crystal  symmetry  system  method  remark  result
Mo3S7TeV  P3m1, trigonal  -  BEEF-vdW  -  density of states within about 0.4 eV of the Fermi level 0.228 states/eV per atom; spin polarisation near the Fermi level -23.95 %; largest spin moment on one atom 0.770 μB
Ba3Bi2O7  I4/mmm  +2% biaxial strain in the (001) plane  DFT (PBEsol)  -  density of states within about 0.4 eV of the Fermi level 0.150 states/eV per atom; energy relative to the unstrained cell 7.783 meV/atom; mean in-plane stress, positive in tension 3.598 GPa
HfN3Ti2  P2_1/m, monoclinic  -  DFT (r2SCAN)  -  density of states within about 0.4 eV of the Fermi level 0.385 states/eV per atom; shear modulus (Hill average) 180.0 GPa; Young's modulus (Hill average) 443.9 GPa; Poisson's ratio (Hill average) 0.233; longitudinal speed of sound in a polycrystal 7.785 km/s; transverse speed of sound in a polycrystal 4.595 km/s
AgAlSe2  Cm  -  hybrid DFT (HSE06)  -  density of states within about 0.4 eV of the Fermi level 0.084 states/eV per atom
CHf4N2  P-1, triclinic  -  DFT (PBEsol)  -  density of states within about 0.4 eV of the Fermi level 0.281 states/eV per atom
BiLa4S7  P-4m2, tetragonal  -  DFT (PBEsol)  -  density of states within about 0.4 eV of the Fermi level 0.226 states/eV per atom
β-NbPt3  -  5 GPa  revTPSS  -  density of states within about 0.4 eV of the Fermi level 0.508 states/eV per atom
FeIrZr2  P4/mmm, tetragonal  all spins aligned parallel  DFT (LDA)  -  density of states within about 0.4 eV of the Fermi level 0.760 states/eV per atom; spin polarisation near the Fermi level 20.17 %; largest spin moment on one atom 1.052 μB
S7SeSn2Ta2  P3m1, trigonal  -  rVV10  -  density of states within about 0.4 eV of the Fermi level 0.349 states/eV per atom
In8Pb3  C2/m  -  DFT (PBEsol)  doubtful: the k-mesh, or the interpolation on it, may be too coarse  density of states within about 0.4 eV of the Fermi level 0.422 states/eV per atom
TiPd6Ge6  P6/mmm  -  DFT (PBEsol)  -  density of states within about 0.4 eV of the Fermi level 0.557 states/eV per atom; spin polarisation near the Fermi level 9.31 %; largest spin moment on one atom 0.651 μB
NbZr2Ru4Ge2Si2  Immm  -  r²SCAN+D3(BJ)  -  density of states within about 0.4 eV of the Fermi level 0.507 states/eV per atom
Nb7Ni6  R-3m  -  DFT (r2SCAN)  -  density of states within about 0.4 eV of the Fermi level 0.983 states/eV per atom
Cu5S7Sn2  C2, monoclinic  -  hybrid DFT (HSE06)  -  density of states within about 0.4 eV of the Fermi level 0.292 states/eV per atom
Au2CuInPd  P3m1, trigonal  -  mTASK  -  density of states within about 0.4 eV of the Fermi level 0.312 states/eV per atom
Ba3Nb2O9Sn  P-3m1, trigonal  +2% (10-10) biaxial strain  DFT (r2SCAN)  -  density of states within about 0.4 eV of the Fermi level 0.298 states/eV per atom; energy relative to the unstrained cell 10.05 meV/atom; mean in-plane stress, positive in tension 5.926 GPa
MnNbTa  Imma, orthorhombic  ferromagnetic order  WC  -  density of states within about 0.4 eV of the Fermi level 0.959 states/eV per atom; spin polarisation near the Fermi level 14.80 %; largest spin moment on one atom 0.896 μB
GaNi3Se8V  R3m, rhombohedral  -  DFT (PBEsol)  -  density of states within about 0.4 eV of the Fermi level 0.527 states/eV per atom
Ni6HfGe4  P-6m2  -  vdW-DF-cx  -  density of states within about 0.4 eV of the Fermi level 0.503 states/eV per atom
Fe15Mn  Pm-3m, cubic  -  DFT (PBEsol)  -  density of states within about 0.4 eV of the Fermi level 0.990 states/eV per atom; spin polarisation near the Fermi level 37.23 %; largest spin moment on one atom 2.319 μB
Cu6Fe2GeS8  P-4m2, tetragonal  -  DFT (r2SCAN)  not the ground state  density of states within about 0.4 eV of the Fermi level 0.413 states/eV per atom; spin polarisation near the Fermi level 24.55 %; largest spin moment on one atom 3.261 μB
Co6P4Zr  P-6m2, hexagonal  -  MS0  -  density of states within about 0.4 eV of the Fermi level 0.652 states/eV per atom
MgCd2Sn2Se5  R3m  R3m order with 30% unlike pairs  DFT (r2SCAN)  -  density of states within about 0.4 eV of the Fermi level 0.044 states/eV per atom; energy relative to the R3m order with 20% unlike pairs 0.142 meV/atom
In6N2P3Sb  Pm  -0.5% biaxial strain in the (010) plane  DFT (r2SCAN)  -  density of states within about 0.4 eV of the Fermi level 0.078 states/eV per atom; energy relative to the unstrained cell 0.509 meV/atom; mean in-plane stress, positive in tension -0.626 GPa